CdSbO$_2$I (P2$_1$/m) / r2SCAN0 / calculated VBM–CBM gap 3.35 eV
hexagonal MnCoGe (P6$_3$/mmc), biaxial ε$_∥$ = +2.4%, (10$\bar{1}$0) plane / HSEsol / calculated VBM–CBM gap 0.00 eV
HfO2 (P42/nmc), -1.2% biaxial strain in the (100) plane / HISS / calculated VBM–CBM gap 7.09 eV; vs measured: unstrained HfO2 (phase not stated): band gap 5.8 eV (approximate)
Ga4Al3As7 (R3m) / r2SCAN meta-GGA / calculated VBM–CBM gap 1.34 eV
MgPbP$_2$ (I$\bar{4}$2d), using the MgGeP$_2$ cell parameters / HSE06 hybrid DFT / calculated VBM–CBM gap 1.45 eV
SnGeSb2S5 (R3m) / HSE03 (remark: doubtful: the gap is so narrow that the bands may be crossed or inverted) / calculated VBM–CBM gap 0.13 eV
Hf$_3$CN (R3m) / HISS / calculated VBM–CBM gap 0.00 eV
Li$_7$TaO$_6$ (R3) / HISS / calculated VBM–CBM gap 6.97 eV
Be$_2$V (P6$_3$/mmc), using the Be$_2$Mo cell parameters / r2SCAN meta-GGA / calculated VBM–CBM gap 0.00 eV
Au$_3$Hg$_2$In$_3$Te$_8$ (P$\bar{4}$) / HSE06 hybrid DFT / calculated VBM–CBM gap 0.00 eV
SnSi3 (R-3m), +3% biaxial strain in the (0001) plane, other dimensions held / HSE12s / calculated VBM–CBM gap 0.55 eV
Hf$_6$C$_2$O (P$\bar{3}$1m) / HISS / calculated VBM–CBM gap 0.00 eV
CaZnBr2 (R-3m), on the lattice of CaHgBr2 / r2SCAN meta-GGA / calculated VBM–CBM gap 2.79 eV
vanadium tetraphosphide (C2/c) / r2SCAN+rVV10 / calculated VBM–CBM gap 0.00 eV
Hf2GaBi3 (P-4m2), -4.5% biaxial strain in the (001) plane, other dimensions held / HSE06 hybrid DFT / calculated VBM–CBM gap 0.00 eV
Ba$_2$SH$_2$ (P$\bar{3}$m1) / DD-r2SCANH / calculated VBM–CBM gap 3.94 eV
Rb2AuAgTe2 (C2/m) / mTASK / calculated VBM–CBM gap 2.84 eV
AgInSeTe (R3m) / r2SCAN+D3(BJ) / calculated VBM–CBM gap 0.00 eV
BaMg$_2$N$_2$ (P$\bar{3}$m1) / r2SCAN0 / calculated VBM–CBM gap 2.87 eV
YInAl2N4 (I-4), +1.5% biaxial strain in the (001) plane / TPSS / calculated VBM–CBM gap 1.71 eV
Ca2PbTe3 (P-3m1) / mTASK / calculated VBM–CBM gap 3.03 eV
TaRu$_2$ (P6$_3$/mmc) / optPBE-vdW / calculated VBM–CBM gap 0.00 eV
InSbSe$_3$ (Cmc2$_1$), uniaxially strained by -3% along [100] / PBEsol+D3(BJ) / calculated VBM–CBM gap 0.43 eV; vs measured: unstrained InSbSe3 (α, orthorhombic): band gap 1.1 eV
Ta$_3$Al$_5$ (Fmm2) / GGA-PBEsol / calculated VBM–CBM gap 0.00 eV